Formula & System & Method & Substitution energy [eV] \\
\hline
zinc-blende boron nitride & substitutional Al on the B site, 1 out of 27 & MACE-MPA-0 (machine-learned potential) & 2.47 \\